DFT results

- Sn-substituted Ruddlesden-Popper Sr5Ti4O13 (2 Sn on Ti sites per 2 f.u.), lowest arrangement found, stress-free, space group Aea2: HSE06 on r²SCAN+rVV10 geometries (remark: not checked against measurements; its symmetry isn't settled) calculated bandgap 3.4 eV
- polar orthorhombic (Pca21) Hf0.5Zr0.5O2 with Mg on 6.25% of the cation sites and W on 6.25% of the cation sites, stress-free, one quasi-random Hf14Zr14Mg2W2O64 cell, uniform polarization reversal with oxygen crossing the cation planes, through Pbcm: HSE06 on r²SCAN+rVV10 geometries calculated bandgap (at the transition state) 3.8 eV
- perovskite SrZrO3 with 1 La for Sr and 1 N for O in 8 formula units, lowest arrangement found, stress-free, space group Pm: HSE06 on r²SCAN+rVV10 geometries (remark: not checked against measurements) calculated bandgap 4.2 eV
- Sc-substituted rutile TiO2 with interstitial lithium (16-f.u. supercell, 1 Sc_Ti, 1 Li_i), lowest-energy configuration found, zero stress, space group P1: HSE06 on r²SCAN+rVV10 geometries (remark: not checked against measurements; the rutile cell can't hold a distortion that may lower it) calculated bandgap 3.5 eV